Simulation summary

LiLaNCl (R3m) by r2SCAN => formation energy -1.8 eV per atom
LaAuZnSb2 (P3m1) by rVV10 => formation energy -0.6 eV per atom
HfPtCuIn (F-43m) by HSE06 (remark: doubtful: it includes the strain energy of another functional's geometry) => formation energy -0.7 eV per atom
LiGaS2 (I-42d) by HSE06 => formation energy -1.2 eV per atom
Cd6S3SeTe2 (C2/m) by PBEsol => formation energy -0.4 eV per atom
NaPS2 (R3m) by RPA@r2SCAN => formation energy -0.5 eV per atom
KSeO2F (P2_1/m) by SevenNet-0 (machine-learned potential) => formation energy -1.6 eV per atom
LiHfNO (Pmmn) by PBEsol => formation energy -2.3 eV per atom
Cd5HgSe4Te2 (P3m1) by r2SCAN+rVV10 => formation energy -0.6 eV per atom
Mg4In3Ga (P4/mmm) by r2SCAN+rVV10 (remark: doubtful: it includes the strain energy of another functional's geometry) => formation energy -0.1 eV per atom
Ti3Pt3Ge2C (I-4m2) by mBEEF => formation energy -0.5 eV per atom
LiScO2 (I-42d) by r2SCAN => formation energy -3.1 eV per atom
BaSrSn2Te4 (P2/m) by WC (remark: doubtful: it includes the strain energy of another functional's geometry) => formation energy -1.0 eV per atom
Cu2HgGeS2Te2 (Fmm2) by r2SCAN => formation energy -0.2 eV per atom
Zr2CB (Pmma) by BEEF-vdW => formation energy -0.6 eV per atom
La2Rh4NiPtB2 (I4/mmm) by HSE06 => formation energy -0.9 eV per atom
MnFeZn2 (Fm-3m) by HSE06 => formation energy 0.0 eV per atom
HfRhAu2 (P4/mmm) by RPA@r2SCAN => formation energy -0.4 eV per atom
Ag2CuAuGa8 (I4/mmm) by PBEsol => formation energy -0.1 eV per atom
RbScGeBr2Cl4 (C2) by PBEsol => formation energy -1.7 eV per atom
TiMo2 (Cmcm) by optB88-vdW (remark: doubtful: it includes the strain energy of another functional's geometry) => formation energy -0.1 eV per atom
MgZn2Ga2O6 (R3m) by PBEsol => formation energy -1.9 eV per atom
Y2PdAg (Fm-3m) by HSE06 => formation energy -0.7 eV per atom
GaAlIn2Sb4 (Cm) by PBEsol => formation energy -0.1 eV per atom
HgSnSTe (C2/m) by SG4 => formation energy -0.2 eV per atom
Na2TlNbO4 (I-42m) by r2SCAN => formation energy -2.1 eV per atom
Ba2SrWO6 (R-3) by LDA => formation energy -3.1 eV per atom
SrBaSeTe (R3m) by PBEsol+D3(BJ) (remark: doubtful: it includes the strain energy of another functional's geometry) => formation energy -1.9 eV per atom
CrAu3 (Pm-3m) by PBEsol (remark: not the ground state) => formation energy 0.1 eV per atom
K2HgBr3Cl (Cm) by PET-OMat-S+D3(BJ) (machine-learned potential) => formation energy -1.5 eV per atom
Ag5H4F (R-3m) by r2SCAN => formation energy 0.0 eV per atom
NiPtSn2 (P-3m1) by SevenNet-0 (machine-learned potential) => formation energy -0.4 eV per atom